TaNi2Te2S (#11)
functional: HSE
computed energy band gap: 0.00 eV

Li2Ta2O3F6 (#152)
functional: r²SCAN
mean Bader charge on lithium atoms: 0.92 e
mean Bader charge on tantalum atoms: 3.18 e
mean Bader charge on oxygen atoms: -1.18 e
mean Bader charge on fluorine atoms: -0.78 e

Na2TlSbBr6 (#146)
functional: r2SCAN + SOC
spin-splitting energy ΔE (VB): 9 meV
α (VB spin splitting): 0.22 eV Å
spin splitting ΔCB: 130 meV
coefficient α of the linear-in-k spin splitting in the conduction band: 0.66 eV Å

Sr2InSn5 (#71)
functional: r²SCAN
ΔHf: -0.34 eV/atom

Y3Zr4 (P63/m)
functional: r²SCAN
worst-axis ρ0λ: 26.4 ×10⁻¹⁶ Ω m²

ThAg2P2 (#164)
functional: r²SCAN
energy above the convex hull: 2 meV atom⁻¹
cohesive energy (E_coh): 4.46 eV/atom
density: 8.03 g/cm³
formation enthalpy with spin-orbit coupling: -0.766 eV/atom

CaMg14ZnO16 (#123)
functional: r²SCAN
average volume per atom: 9.7 A^3/atom

TiP2O6F2 (#147)
functional: r2SCAN+rVV10 shifted to the HSE06 gap
E_onset (direct absorption, α = 1/μm): 5.05 eV
computed absorption onset energy minus bandgap: 0.07 eV
E_onset (direct absorption, α = 10/μm): 5.11 eV
linear absorption coefficient (direct transitions, 589 nm): 0.00 per μm
maximum theoretical PV efficiency for a 0.5-micrometer-thick absorber (direct absorption only): 0.0 %